With r2SCAN molecular dynamics, we obtain for a lattice Te atom given an initial recoil energy in antimony(III) telluride (Sb2Te3) (tetradymite-type (R-3m), 3-fold Sb coordination of the PKA, 140 atoms, 0 K, r2SCAN+rVV10 lattice constants, PKA direction [0.93 -1 0.07 0.06] in four-index hexagonal notation, 19° from the nearest PKA→neighbour bond vector, passing 1.0 Å from the Sb atom 2.8 Å along its path, one run with E_PKA = 18.8 eV) a displacement of the primary knock-on atom from its lattice site at 78.15 fs of 2.21 Å, a displacement of the primary knock-on atom from its lattice site at 116.8 fs of 2.81 Å, a displacement of the primary knock-on atom from its lattice site at 176.03 fs of 3.45 Å, a displacement of the primary knock-on atom from its lattice site at 263.9 fs of 3.78 Å, a displacement of the primary knock-on atom from its lattice site at 391.4 fs of 4.22 Å and a displacement of the primary knock-on atom from its lattice site at 586.4 fs of 4.11 Å. Calculations on a lattice W atom given an initial recoil energy in tungsten disulphide (WS2) (2H polytype, 6-fold S-coordinated, 150-atom supercell at 0 K, r2SCAN+rVV10 lattice constants, recoil along [1 -0.71 -0.29 -0.73], 24° from the nearest bond direction, impact parameter 1.0 Å to the S atom 2.2 Å ahead, single trajectory at a 18.8 eV recoil) with r2SCAN molecular dynamics yield a displacement of the primary knock-on atom from its lattice site at 93.7 fs of 2.48 Å, a displacement of the primary knock-on atom from its lattice site at 143.96 fs of 3.06 Å, a displacement of the primary knock-on atom from its lattice site at 209.13 fs of 3.34 Å, a displacement of the primary knock-on atom from its lattice site at 313.54 fs of 3.22 Å, a displacement of the primary knock-on atom from its lattice site at 471.11 fs of 2.98 Å and a displacement of the primary knock-on atom from its lattice site at 704.22 fs of 3.08 Å.